First-principles data

* In₃Hg₂Na₃Te₈ (P4̄): GW (G₀W₀@HSE06) calculated lowest direct bandgap 1.553 eV
* Al₃InSb₄ (Pmm2), +0.8% axial strain in the [100] direction: HSE06 calculated lowest direct bandgap 1.589 eV
* GeSi₃O₈ (Cmmm): HSE06 calculated lowest direct bandgap 6.130 eV
* Ca₂BaS₃ (Immm): DD-RSH-CAM calculated lowest direct bandgap 3.491 eV